DFT results

| formula | space group | theory | result |
|---|---|---|---|
| Au2 La1 Y1 | P4/mmm, tetragonal | r²SCAN | unscreened intraband plasma energy 5.05 eV; smallest principal Drude plasma energy ħω_p 4.82 eV; lowest-energy plasmon 11.78 eV; −ε′/ε″ (633 nm) 0.24; solar absorptance of an opaque sample 39 %; daylight transmittance of a 10 nm film 32 % |
| C2 Nb4 S1 Sn1 | P-6m2, hexagonal | r²SCAN | atomic volume 14.9 Å3/atom |